[WC] cubic Cs₂NaScH₆ (110) in Fm-3m, no. 225, 6.3 Å thick film: specific surface energy = 0.31 J/m²
[LDA] monoclinic Ba₂SbSnP (010) in P2₁/m, no. 11, 4.6 Å thick film (remark: doubtful: it includes the strain energy of another functional's geometry): specific surface energy = 0.57 J/m²
[WC] tetragonal YZrCo₂ in P4/mmm, no. 123, Ca atom occupying an Y lattice site, substitution level 1/8: N(E) within ~0.4 eV of EF = 0.725 states/eV per atom, near-EF spin polarization = 1.57 %, total spin magnetic moment of the cell = 8.896 μ_B, largest local magnetic moment (spin contribution) = 0.830 μ_B
[PET-OMat-S (machine-learned potential)] rhombohedral Ru₄Co in R-3m, no. 166: frequency of the lowest Γ-point optical mode (negative values denote imaginary frequencies) = 87.51 cm-1
[PBEsol] Ag2Zn2TeO6 in C2/m, (010) surface, 4.6 Å film: specific surface energy = 0.63 J/m²
[PBEsol] triclinic CuNb₂O₆ in P-1, no. 2 (remark: not the ground state): ΔHf = -2.19 eV/atom
[r2SCAN+D3(BJ)] Ga2TeSe in P63mc, sheet, 2 layers (remark: doubtful): ionization potential = 5.72 eV
[HSE06] orthorhombic MgMnSTe in Pmc2₁, no. 26: largest local magnetic moment (spin contribution) = 4.525 μ_B